Within r2SCAN+D3(BJ)-ATM, BaSr2RhO5 (Immm) is found to have a density of states within about 0.2 eV of the Fermi level of 0.272 states/eV per atom, a spin polarisation near the Fermi level of -76.26 % and a largest spin moment on one atom of 0.561 μB.
Within PET-OMAD-S+D3(BJ) (machine-learned potential), Sn2BiSbSe2S3 (Cm) is found to have a shear modulus (Hill average) of 20.75 GPa, a Young's modulus (Hill average) of 54.28 GPa, a highest zone-centre vibration of the computed cell of 236.8 cm⁻¹, an energy of mixing from Sn2BiSbSe5 and Sn2BiSbS5 in the Cm structure of 2.509 meV/atom, a Poisson's ratio (Hill average) of 0.308 and a longitudinal speed of sound in a polycrystal of 3.502 km/s.
Within vdW-DF3-opt2, the (110) surface of Zr3AuC (Cmcm) (12.9 Å film) is found to have a work function of 3.42 eV.
Within LAK, Rb3K3Cd6AsP5 (P31m) (remark: doubtful: it includes the strain energy of another functional's geometry) is found to have a formation energy of -0.49 eV per atom.
The (100) surface plane of ordered Ga0.6Al0.4P (Imm2) (t_film = 3.9 Å) was studied in HSE06, where its computed smallest direct gap equals 2.837 eV.
Within PBEsol, NaCaCoH6 (F-43m) is found to have a shear modulus (Hill average) of 33.28 GPa, a Young's modulus (Hill average) of 80.78 GPa, an elastic constant C11 of 91.62 GPa, an elastic constant C12 of 24.71 GPa and an elastic constant C44 of 33.16 GPa.
Within r2SCAN+rVV10, a neutral vacant Ni site (next to 2 Co, 3 Ni and 6 Si) in Co3Ni3Si4 (Pmm2) (30-atom supercell, referenced to the pure elements) (remark: doubtful: it includes the strain energy of another functional's geometry) is found to have a formation energy of 1.68 eV.
Within r²SCAN, a freestanding sheet of MgZnBi (remark: doubtful) is found to have a work function of 3.96 eV.
Within MACE-MPA-0 (machine-learned potential), MnBeTe2 (Cm) (remark: not the ground state) is found to have a formation energy of -0.21 eV per atom.
Within HSE06, a neutral Y-on-Ga antisite in YGaI4 (C2/m) (36-atom cell) (remark: doubtful) is found to have a computed widest gap near the Fermi level of 1.790 eV, a net spin moment of the cell of 2 μB and a largest spin moment on one atom of 0.381 μB.
The (11-20) surface of KTlAu2Te2 (P-3m1) (11.6 Å film) was studied in HSE06, where its computed band gap equals 1.41 eV.
Zn25Cd2 (P1) (middle pair) was studied in r²SCAN, where its density of states within about 0.4 eV of the Fermi level equals 0.201 states/eV per atom.